{"compound": "gas-phase reaction MoO2Cl2 + HBr → MoO2BrCl + HCl", "method": "transition-state theory with Eckart tunneling on PW6B95-D3(BJ)//ωB97X-D3(BJ)", "remark": "the same calculation in ωB97M-V missed its lab check on rates", "log10 of the rate constant in cm³ molecule⁻¹ s⁻¹ (100 °C, high-pressure limit)": -20.9, "log10 of the rate constant in cm³ molecule⁻¹ s⁻¹ (200 °C, high-pressure limit)": -19.3, "log10 of the rate constant in cm³ molecule⁻¹ s⁻¹ (300 °C, high-pressure limit)": -18.2, "log10 of the rate constant in cm³ molecule⁻¹ s⁻¹ (400 °C, high-pressure limit)": -17.4}